## Ta7Cu6LuO22 [No. 5]
r2SCAN+U results
lattice thermal conductivity along a at 300 K by the Boltzmann equation in r2SCAN+U: 1.92 W/(m K)
lattice thermal conductivity along b at 300 K by the Boltzmann equation in r2SCAN+U: 1.99 W/(m K)
lattice thermal conductivity along c at 300 K by the Boltzmann equation in r2SCAN+U: 2.71 W/(m K)
lattice thermal conductivity in its best direction at 300 K by the Boltzmann equation in r2SCAN+U: 2.71 W/(m K)
free path beyond which half of the heat is carried at 300 K by the Boltzmann equation in r2SCAN+U: 19.4 nm
mean lattice thermal conductivity with one isotope of each element at 300 K by the Boltzmann equation in r2SCAN+U: 2.21 W/(m K)

## (1 1 0)-oriented BeZnSe2 surface [No. 122]
r2SCAN meta-GGA results
surface energy: 0.5 J/m2

## (0 1 0)-oriented ordered ZnI2.5Cl0.5 surface [No. 51]
r2SCAN meta-GGA results
remark: may be polar
surface energy: 0.3 J/m2

## AgK3 [No. 12]
r2SCAN meta-GGA results
density: 1.69 g/cm³
energy above competing phases: 33 meV/atom
cohesive energy: 1.32 eV/atom
states at Fermi level: 0.55 per eV per atom

## WHfCu6Te8 [No. 216], carriers: holes, per-atom: 0.1
r2SCAN meta-GGA results
superconducting temperature with 0.1 holes per atom in r2SCAN: 2.6 K
superconducting temperature by anisotropic theory with 0.1 holes per atom in r2SCAN: 3.0 K
electron-phonon coupling λ with 0.1 holes per atom in r2SCAN: 0.62
logarithmic mean energy of the phonons that couple with 0.1 holes per atom in r2SCAN: 9.8 meV

## TaW2Si4N9 [P3m1]
r2SCAN meta-GGA results
density: 7.78 g/cm³
energy above competing phases: 35 meV/atom
cohesive energy: 6.46 eV/atom
states at Fermi level: 0.01 per eV per atom

## 2H-copper aluminum oxide, temperature: 300, grain: 20
r2SCAN+U results
lattice thermal conductivity in its best direction at 300 K by the Boltzmann equation in r2SCAN+U: 79.43 W/(m K)
mean lattice thermal conductivity with one isotope of each element at 300 K by the Boltzmann equation in r2SCAN+U: 64.21 W/(m K)
share of the heat-carrying phonons' scattering that is by four-phonon collisions at 300 K by the Boltzmann equation in r2SCAN+U: 7.5 %
free path beyond which half of the heat is carried at 300 K by the Boltzmann equation in r2SCAN+U: 71.3 nm
lattice thermal conductivity along a at 300 K by the Boltzmann equation in r2SCAN+U: 54.93 W/(m K)
lattice thermal conductivity along b at 300 K by the Boltzmann equation in r2SCAN+U: 54.93 W/(m K)
experimental value: CuAlO2 (delafossite, R-3m): thermal conductivity = 3.5 W/(m K) (298 K, bulk material)

## IrNa3B [No. 1]
r2SCAN meta-GGA results
density: 3.86 g/cm³
energy above competing phases: 112 meV/atom
cohesive energy: 3.39 eV/atom
states at Fermi level: 0.34 per eV per atom